Simulation summary

hydroxylated α-cristobalite SiO2(101) (single silanols, 4.9 OH/nm²), C atom (in a molecule with no bond to the surface; bonded to 3 H and N) of intact adsorbed MeNHNH2, surface concentration Γ = 0.61 nm⁻² by HSE06 ΔSCF on r2SCAN+rVV10 geometries (remark: not checked against measurements) => core-level C 1s binding-energy shift (relative to C bonded to 3 H and N in gaseous MeNHNH2) 0.31 eV